According to r2SCAN molecular dynamics, the recoil ejection of N from the surface of bare AlN(10-10) surface (kick along the outward normal to the N atom, which has 4 N-Al bonds to the surface and lies 0.84 Å below the highest atom, 0.93 nm² cell at 0 K, one trajectory after a recoil of 12.51 eV) has a max. N restoring force of 5.83 eV/Å, a N rise at F_max of 1.78 angstrom, a trajectory angle to the surface normal upon detachment of the nitrogen of 32 deg, an E_kin,∥(N) on clearing the surface of 0.15 eV, an E_kin of the slab at the instant the ejected N clears the surface of 1.35 eV and a largest slab-atom displacement at the moment the ejected N comes clear of 0.54 angstrom. According to r2SCAN molecular dynamics, the recoil ejection of N from the surface of rearranged form of amorphous Si3N4 with F and NH (kick along the outward normal to the N atom, which has 3 N-Si bonds to the surface and lies 1.35 Å below the highest atom, 1.16 nm² cell at 0 K, one trajectory after a recoil of 11.16 eV) (remark: a learned potential made the glass) has a max. N restoring force of 8.49 eV/Å, a N rise at F_max of 0.98 angstrom, a trajectory angle to the surface normal upon detachment of the nitrogen of 17 deg, an E_kin,∥(N) on clearing the surface of 0.04 eV, an E_kin of the slab at the instant the ejected N clears the surface of 1.37 eV and a largest slab-atom displacement at the moment the ejected N comes clear of 0.69 angstrom.